First-principles data

| compound | space group | functional | volume [Å³/atom] |
|---|---|---|---|
| orthorhombic Cl1 H2 Hg1 N1 | Pmma, no. 51 | r²SCAN+D3(BJ) | 15.0 |
| tetragonal O5 Sc2 Si1 | I4_1/amd, no. 141 | rigid-ion Morse (force field) | 12.3 |
| ScBi3Se4TeS | Cm | rev-vdW-DF2 | 28.3 |
| rhombohedral Bi1 Se3 Sn1 | R-3, no. 148 | rev-vdW-DF2 | 29.4 |